First-principles data

crystal  case  method  remark  result
cubic ZnS (F-43m) with Cl/(Cl+S) = 3.12% (8.0×10²⁰ cm⁻³)  periodic charge-neutral doping, pristine r2SCAN lattice constants  DFT (r2SCAN)  not checked against measurements  change from spin-orbit coupling in the Fermi level's depth in the band (undoped host with as many electrons in rigid bands) -0.001 eV
MgZnO2 (Pmc21) with In on 6.25% of the Mg sites (1.3×10²¹ cm⁻³)  ordered alloy, periodic array of neutral dopants, at the undoped r2SCAN lattice  DFT (r2SCAN)  not checked against measurements  change from spin-orbit coupling in the Fermi level's depth in the band (undoped host with as many electrons in rigid bands) 0.000 eV
Zn-substituted InAlP₂ (P-4m2, 6.25% of In atoms replaced, dopant density 6.8×10²⁰ cm⁻³)  ordered alloy phase, periodic dopants in the neutral charge state, lattice vectors of the r2SCAN-relaxed undoped host  DFT (r2SCAN)  not checked against measurements  change from spin-orbit coupling in the Fermi level's depth in the band (undoped host with as many holes in rigid bands) 0.025 eV
Ge (Fd-3m) with Zn on 1.56% of the Ge sites (6.8×10²⁰ cm⁻³)  periodic array of neutral dopants, at the undoped r2SCAN lattice, conduction band edge taken at L  DFT (r2SCAN)  not checked against measurements  change from spin-orbit coupling in the Fermi level's depth in the band (undoped host with as many holes in rigid bands) 0.092 eV
F-43m SiGe with [Be_Si] = 1.5×10²¹ cm⁻³ (6.25% of Si sites)  ordered alloy phase, periodic dopants in the neutral charge state, lattice vectors of the r2SCAN-relaxed undoped host  DFT (r2SCAN)  not checked against measurements  change from spin-orbit coupling in the Fermi level's depth in the band (undoped host with as many holes in rigid bands) 0.057 eV
AlP (F-43m) with Si on 6.25% of the Al sites (1.5×10²¹ cm⁻³)  periodic array of neutral dopants, at the undoped r2SCAN lattice  DFT (r2SCAN)  not checked against measurements  change from spin-orbit coupling in the Fermi level's depth in the band (undoped host with as many electrons in rigid bands) 0.000 eV
3C-SiC (F-43m) with S on 3.12% of the C sites (1.5×10²¹ cm⁻³)  periodic array of neutral dopants, at the undoped r2SCAN lattice  DFT (r2SCAN)  not checked against measurements  change from spin-orbit coupling in the Fermi level's depth in the band (undoped host with as many electrons in rigid bands) 0.000 eV
2H-MoTe2 (P63/mmc) with V on 3.12% of the Mo sites (4.1×10²⁰ cm⁻³)  bulk layered crystal, periodic array of neutral dopants, at the undoped r2SCAN+rVV10 lattice  r2SCAN on r2SCAN+rVV10 geometries  not checked against measurements  change from spin-orbit coupling in the Fermi level's depth in the band (undoped host with as many holes in rigid bands) -0.017 eV